Calculated properties

DFT-PBE gives TiZr2Al (R-3m, no. 166) (uniaxial [11-20] strain of -0.8%) a volume of 19.9 Å³ per atom. DFT-PBE gives a two-dimensional (2D) nanosheet of MnP2GeS6 an ionization potential of 5.38 eV. MACE-MPA-0 (machine-learned potential) gives RuCu4Al7 (Pmmm, no. 47) (remark: without LO-TO splitting) a top optical phonon of 434 cm⁻¹. DFT-PBEsol predicts that ordered AlSb0.25As0.75 (P3m1, no. 156) has a bulk modulus of 66 GPa. PBE+U predicts that Pd2NiF6 (Cmce, no. 64) has a volume of 14.2 Å³ per atom. DFT-PBEsol gives O3-NaRhO2 (under biaxial strain of +3% in the (0001) plane) a mean electron mass of 0.95 electron masses. DFT-PBE predicts that monoclinic cobalt monogermanide ([010], [100] shear strain component = +4.5%) has a density of states within about 0.2 eV of the Fermi level of 0.563 states/eV per atom, an energy relative to the unstrained cell of 8.206 meV/atom and a shear stress of 4.290 GPa. PBE+U predicts that LaBi2O4Cl (P4/mmm) (on the lattice of YBi2O4Cl) has a mean electron mass of 0.27 electron masses.